DFT results

KNi₃AlSi₃O₁₀(OH)₂ (No. 1) by r2SCAN+U => ΔEf -2.4 eV atom⁻¹
YCu4Sn (F-43m), 119Sn Mössbauer spectrum by DFT-r2SCAN => Sn isomer shift δ (vs. CaSnO₃ or SnO₂) 1.81 mm/s, quadrupolar splitting for Sn 0.00 mm/s
intermetallic VRhPtZn (No. 99) by DFT-r2SCAN (remark: metallic, and in good metals electrons carry most of the heat) => Pugh's ratio B/G 2.12, longitudinal elastic wave velocity (vl) 5.24 km/s, transverse speed of sound 2.82 km/s, mean sound velocity vm 3.15 km/s, T_Debye 390 K, lower limit of lattice thermal conductivity 1.0 W m⁻¹ K⁻¹
RaCrS₃ (radium chromium sulfide) (No. 194) by DFT-r2SCAN => Cr 3d electron count per atom (filled states) 4.8, occupied Cr 3d band center relative to the Fermi level -2.40 eV, S 3p electron count per atom (filled states) 4.8, occupied S 3p band center relative to the Fermi level -2.30 eV